At the LAK with a full core hole on r²SCAN geometries level, an O atom (neighbours Zn at 1.90 Å (which has 4 O), In at 2.10 Å (5 O), In at 2.12 Å (6 O)) in amorphous In-Zn oxide (In:Zn = 1:3) (defect-free, quenched sample 5, 1 eV broadening, energy scale calibrated to ZnO's measured peak) (remark: such values missed their lab check; a learned potential made the glass) shows a photon energy at which the O K-edge absorption cross section first reaches 0.25 Mb of 531.38 eV, a centroid energy of the O K-edge absorption spectrum between 528 and 548 eV of 538.51 eV, an O K-edge NEXAFS peak position (1st of 3) of 533.8 eV, an energy of the 2nd of 3 maxima in the oxygen K-edge X-ray absorption spectrum of 538.8 eV and an O K-edge photoabsorption peak location (no. 3 of 3) of 544.9 eV.

According to rev-vdW-DF2, an ordered monolayer of the phosphonic acid C11H26NO3P (R-PO(OH)2 → RPO3H* + ½ H2, R = 11-aminoundecyl) on clean Ta(110) single-crystal surface (remark: not checked against measurements; a small difference, which magnifies errors) has a differential reaction energy per molecule from 3.72 to 4.35 molecules/nm² (negative = favorable) of -3.8 eV and a differential reaction energy per molecule from 4.35 to 5.21 molecules/nm² (negative = favorable) of -3.6 eV.

According to r²SCAN, a fluorine-on-oxygen substitution adjacent to a titanium-on-hafnium substitution in hafnon (HfSiO₄) (most stable geometry for each charge state) (remark: not checked against measurements) has a defect relaxation volume in charge state +1 at EF = E_VBM of -5.3 Å3, a V_rel (q = +1, EF = CBM) of -1.3 Å3, a strain derivative of the defect formation energy, dE_f/dε, for biaxial tension in the (001) plane, q = +1, EF at the VBM of 140 meV/%, a rate of change of the formation energy with uniaxial-stress tensile strain along [100], q = +1, Fermi energy at the valence band edge, lowest value over orientations of 37 meV/% and a formation energy change per unit tensile strain under [100] uniaxial stress, highest value over orientations, q = +1, EF at the valence band maximum of 97 meV/%.

According to r²SCAN molecular dynamics, the recoil ejection of Br from the surface of bare amorphous InGaZnO₄ plus 6.0 HBr/nm² (one trajectory with 4.982 eV imparted along the outward normal to the topmost atom, Br, held to the surface by 1 Br-Zn bond, 1.16 nm² surface cell at 0 K) (remark: a learned potential made the glass) has an instantaneous Ek of Br in the surface-normal direction at 14.8 fs of 4.36 eV, an instantaneous Ek of Br in the surface-normal direction at 31.3 fs of 3.36 eV, an instantaneous Ek of Br in the surface-normal direction at 50.8 fs of 2.44 eV, an instantaneous Ek of Br in the surface-normal direction at 73.3 fs of 1.72 eV, an instantaneous Ek of Br in the surface-normal direction at 100.3 fs of 1.18 eV and an instantaneous Ek of Br in the surface-normal direction at 131.8 fs of 0.86 eV.

At the optB88-vdW//rev-vdW-DF2 level, the reaction CH3CH(CH3)OH* → CH3CH(CH3)O* + H* on Mo(110) precovered with 1.7 C6H6 per nm² (1.75 nm² cell) (remark: the same calculation in rev-vdW-DF2 missed its lab check on clean surfaces' barriers) shows a forward barrier Ea,fwd, referenced to the adsorbed reactant of 0.20 eV.

At the RPBE//rev-vdW-DF2 level, the elementary step SiH₄* → SiH₃* + H* on F-covered Ru(0001) with 11.8 preadsorbed F atoms per nm² (surface cell area 1.02 nm²) (remark: the barrier may be too high, as the path starts above the reactants' lowest state; the layer rearranges into a higher form than its reference, and a lower one may exist; a lower path, on which other bonds change too, may exist; the barrier may be too low, as DFT didn't follow the whole path; any barrier to entering the layer is left out) shows a transition-state energy relative to the gas-phase reactant of 1.22 eV.

At the r²SCAN on r²SCAN+rVV10 geometries level, the reaction Ge-Se + H2O → Ge-OH + H-Se of one molecule with one Ge-Se bond in GeSe (amorphous) (via the lowest-energy TS located among the bonds studied) (remark: barely checked against measurements; a learned potential made the glass; probably about 0.2 eV too low, to judge by coupled cluster on molecules) shows an Ea (from the molecule's lowest state next to the bond) of 0.69 eV.

According to r²SCAN+rVV10, the band of the bend of OH bonded to two Hf (the highest in wavenumber of 3 such; 2 modes per cell) at the reacting site before the step O-H* + HfCp2Cl2 → O-Hf(C5H5)2Cl* + HCl on hydroxylated m-HfO₂(1̄11) (2.3 terminal OH and 2.3 μ-OH per nm²) (cell area 1.3 nm²) (remark: such values missed their lab check in r2SCAN+rVV10; other bonds also changed, which the equation doesn't show) has a harmonic frequency ω of the band's lowest-frequency mode of 824 cm-1 and a harmonic vibrational frequency of the band's highest mode of 835 cm-1.

According to r²SCAN, O-vacancy defect in an a-Ga-Zn-O film composition of Ga:Zn = 1:1 (atomic) (model 4 (162 atoms/cell)) (remark: a learned potential made the glass; not checked against measurements; the RPA puts such levels lower in energy; corrected for the glass's own relaxation) has an energy separation EC − ET for the +2/0 transition between the lowest-energy sites of the two charge states of -0.08 eV.

According to LAK on r²SCAN geometries, an O atom (bonded to 1 In, 1 Ga and 2 Zn; 2.51 Å from the defect) at interstitial H (charge -1; as H on metal; nearest metals In at 1.8 Å, Ga at 2.2 Å, Zn at 2.6 Å, Zn at 2.7 Å and Ga at 2.9 Å) in a-InGaZnO (In:Ga:Zn = 5:1:6) (remark: such values missed their lab check; a learned potential made the glass; usually not the lowest form at this charge; the sign means little, as η is near 1) has a C_Q (e²qQ/h) of ¹⁷O of 1.54 MHz.

At the LAK on r²SCAN geometries level, a Zn atom (neighbours O at 1.90, 1.95 and 1.99 Å; nearest metal Zn at 2.82 Å; 2.63 Å from the defect) at interstitial H (charge +1; as a hydroxyl; nearest metals Zn at 2.4 Å, Zn at 2.5 Å, Zn at 2.6 Å, Zn at 2.6 Å and Ga at 2.8 Å) in Ga-Zn-O in the amorphous phase (Ga:Zn at. ratio 1:5) (remark: such values missed their lab check; a learned potential made the glass) shows an electric quadrupole interaction constant C_Q(⁶⁷Zn) of 42.7 MHz and an EFG asymmetry parameter η of 0.42.

According to PBEsol ΔSCF on r²SCAN+rVV10 geometries, a surface O atom (bonded to H and 2 Zr; 0.1 Å above the adsorbate-free surface's top heavy atom) beside reacted SiMe3(OH) (split into C3H9OSi (on Zr) and H (on O)) on clean m-ZrO₂(1̄11) (areal coverage of 0.75 per square nanometer) (remark: its lab check passed, but had no case like this; other products may be lower) has a binding energy Eb of the oxygen 1s level with respect to the vacuum level of the surface without adsorbates (calibrated to one measured line) of 536.56 eV and an O 1s chemical shift referenced to the substrate's own O 1s line of 1.22 eV.

At the r²SCAN+rVV10 level, Mg-substituted polar orthorhombic ZrO₂ with Mg on 3.12% of cation sites, having compensating vacancies on 1.56% and uncompensated vacancies on 1.56% of its O sites (zero external stress, single Zr₃₁MgO₆₂ SQS cell, concerted ferroelectric switching by O migration across the cation layers via Pbcm) (remark: this method missed its lab check; real films switch at far lower fields) shows a theoretical intrinsic coercivity from the steepest slope of the polarization-reversal path, forward of 12.9 MV/cm and an intrinsic coercive field for backward switching, from the steepest slope of the energy path of 12.6 MV/cm.

According to HSE06, a rhenium-on-beryllium substitution in wurtzite BeO [P6₃mc] has a spectral width of the emission at room temperature (h⁺ capture, initial q = 0) of 0.85 eV.

According to r²SCAN ΔSCF on r²SCAN+rVV10 geometries, an O atom (bonded to C and Ti; one of 4 alike) of intact adsorbed Ti(OMe)4 on Si(100)(2×1) with 0.5 ML OH and 0.5 ML H paired on each dimer, with OH confined to one side of the row (areal coverage of 0.85 per square nanometer) (remark: not checked against measurements; the surface is metastable, as it has a lower form; at best metastable, as a reacted form is lower) has a core-level O 1s binding-energy shift (relative to O bonded to C and Ti in gaseous Ti(OMe)4) of -1.21 eV, an initial-state part of the O 1s shift (relative to O bonded to C and Ti in gaseous Ti(OMe)4) of 0.16 eV and a final-state (screening) part of the O 1s shift (relative to O bonded to C and Ti in gaseous Ti(OMe)4) of -1.37 eV.

According to optB88-vdW//rev-vdW-DF2, adsorbed Si₃H₈ reacting with adsorbed Br to give adsorbed SiH₃SiH₂SiH₂ plus adsorbed HBr on the Si-terminated (110) surface of Mo₃Si precovered with 7.4 Br per nm² (surface cell area 1.35 nm²) (remark: not checked against measurements; it may split as it lands) has a surface reaction energy ΔE, each adsorbate in its own cell of 0.40 eV.

At the TASK on r²SCAN geometries level, InSb (F-43m) at a substitutional Si doping level of 4.5×10²⁰ cm⁻³ (In-site dopant fraction x = 3.12%) (ordered neutral dopants, r2SCAN+rVV10 lattice parameters of the pristine host, spin-orbit coupling neglected) (remark: not checked against measurements) shows a rigid-band EF − E_CBM of the pure host at equal electron concentration of 0.994 eV and a N(EF) of the undoped host with rigid bands filled to the same electron concentration of 2.8e+21 per eV per cm³.

According to LAK ΔSCF on r²SCAN geometries, a hydroxyl's O at an O vacancy holding two H (charge +2) in In-Ga-O in the amorphous phase (In:Ga at. ratio 2:1) (remark: a learned potential made the glass; some sites include a lasting rearrangement of the glass) has an intersite spread in the chemical shift of the O 1s photoelectron binding energy (1σ, 8 sites) of 0.41 eV.

According to r²SCAN on HSE06 geometries, a silicon-on-boron substitution adjacent to a nitrogen monovacancy in hexagonal BN (at the measured lattice, charge -1, spin 1/2, about C2 symmetry, nucleus: N with 2 B at 1.42 to 1.43 Å and 1 Si at 1.86 Å, 1.86 Å from the atom with the most spin, mean of 2 alike) has a ¹⁴N NQCC of -0.57 MHz and a Voronoi spin population of the atom of 0.025 electrons.

According to ωB97X-D3(BJ), gas-phase ligand exchange between TiH₃Br and AlH₃ to form TiH₄ and AlH₂Br has a ΔS_rxn at 298 K and 1 bar of -2.1 J/(mol K) and a ZPE contribution to the enthalpy of reaction of -0.8 kJ mol⁻¹.

According to rev-vdW-DF2, Al(N(CH₃)₂)2F(ads) on aluminum/ruthenium-terminated RuAl(110) has a zero-point energy change on adsorption (ΔZPE) of 0.04 eV, a total net Bader charge summed over the adsorbate atoms of 0.05 e, a work function shift on adsorption at 1 adsorbate per 1.01 nm² of -0.65 eV and a highest harmonic vibrational frequency of the adsorbate of 3017 cm-1.

According to r²SCAN-D4/SMD//B3LYP-D4, the aqueous cleavage of the In-O bond of In(OH)2(H2O)-OSn(OH)3 (a cluster model of an oxide of In, Ga, Zn or Sn, such as IGZO or ITO) by H2O2 (keeping its O-O bond) (3 additional explicit water molecules, 1 M etchant, pathway in which the metal first binds the incoming group) (remark: this method missed its lab check; the metal has fewer neighbors than in many solids, so may react far more easily than its film; the metal may hold too few waters; ωB97M-V's barriers on metals are below measured ones; forms with a further bridge, which can be much lower, were left out) has a ΔG‡ at 25 °C (maximum rise in G from the reactants or any prior minimum) of 48.2 kJ mol⁻¹ and a log10(k_Eyring/s⁻¹) per bond at 25 °C with 1 mol/L etchant of 4.3.

According to optB88-vdW//rev-vdW-DF2, surface scission of the Co–CH₃N(CH₂)CH₂CH₂N(CH₃)CH₃ bond, Co(CH₃N(CH₂)CH₂CH₂N(CH₃)CH₃)* → Co* + CH₃N(CH₂)CH₂CH₂N(CH₃)CH₃*, on CoSi₂(110) with mixed Co/Si termination (remark: this method puts whole depositions too far uphill) has a surface reaction energy ΔE, each adsorbate in its own cell of -0.63 eV.

According to DD-r²SCAN, a technetium-on-aluminum substitution in AlN (aluminum nitride) (μ_tot(q = 0) = 0 μB, μ_tot(q = -1) = 1 μB, q = -1 in a metastable atomic configuration) (remark: a lower electronic state was found) has a trap level Et − Ev (0/-1) of 4.71 eV and a trap depth Ec − Et (0/-1) of 1.94 eV.